Calculated properties

PBE gives Ga3PAs2 in P3m1, no. 156 (at 4 GPa) a lattice parameter along the a axis of 3.921 angstrom, a lattice constant c of 19.42 angstrom, a density ρ of 5.011 g cm⁻³, an average nearest-neighbour interatomic distance of 2.396 angstrom, a minimum distance from P to its nearest neighbors of 2.355 angstrom and a distance from P to its farthest first-shell neighbor of 2.385 angstrom.
PBE predicts that ordered In1.5Ga0.5O3 in R3, no. 146 (-3% biaxial strain in the (0001) plane) has a lattice parameter along the a axis of 5.291 angstrom, a lattice constant c of 14.87 angstrom, a density ρ of 7.050 g cm⁻³, an average nearest-neighbour interatomic distance of 2.050 angstrom, a minimum distance from In to its nearest neighbors of 2.107 angstrom and a distance from In to its farthest first-shell neighbor of 2.284 angstrom.
r2SCAN predicts that AlIn5P4As2 in P3m1, no. 156 (-1% biaxial strain in the (0001) plane) has a lattice parameter along the a axis of 4.121 angstrom, a lattice constant c of 20.64 angstrom, a density ρ of 4.784 g cm⁻³, an average nearest-neighbour interatomic distance of 2.513 angstrom, a minimum distance from Al to its nearest neighbors of 2.371 angstrom and a distance from Al to its farthest first-shell neighbor of 2.501 angstrom.
PBE gives C15 Co2Zr (no spin) a lattice parameter along the a axis of 6.890 angstrom, a density ρ of 8.494 g cm⁻³ and an average nearest-neighbour interatomic distance of 2.576 angstrom. In experiments on Co2Zr (Fd-3m), the density is 8.46 g/cm³. In experiments on Co2Zr (MgCu2 type, Fd-3m), a = 6.94 Å.
r2SCAN predicts that breithauptite (nickel monoantimonide) in P63/mmc, no. 194 has a lattice parameter along the a axis of 3.926 angstrom, a lattice constant c of 5.130 angstrom, a density ρ of 8.752 g cm⁻³, an average nearest-neighbour interatomic distance of 2.585 angstrom, a minimum distance from Ni to its nearest neighbors of 2.565 angstrom and a distance from Ni to its farthest first-shell neighbor of 2.604 angstrom. Experiment gives it a = 3.946, c = 5.148 Å (breithauptite) and a density of 8.23 g/cm³ (breithauptite, specific gravity).
PBE+D3(BJ) gives BiSb3Se3Te3 in R3m, no. 160 (+1.6% uniaxial strain along [100]) a lattice parameter along the a axis of 4.224 angstrom, a lattice constant c of 57.72 angstrom, a density ρ of 6.735 g cm⁻³, an average nearest-neighbour interatomic distance of 2.949 angstrom, a minimum distance from Se to its nearest neighbors of 2.819 angstrom and a distance from Se to its farthest first-shell neighbor of 3.081 angstrom.
PBE+U gives Al3Co14Eu2 in R-3m, no. 166 a lattice parameter along the a axis of 8.445 angstrom and a lattice constant c of 12.41 angstrom.
r²SCAN+D3(BJ) predicts that ordered MoSe1.75Te0.25 in Cm, no. 8 (+1% uniaxial strain along [001]) has a lattice parameter along the a axis of 26.97 angstrom, a lattice constant b of 3.323 angstrom, a lattice constant c of 5.821 angstrom, a density ρ of 6.938 g cm⁻³, an average nearest-neighbour interatomic distance of 2.544 angstrom and a minimum distance from Te to its nearest neighbors of 2.699 angstrom.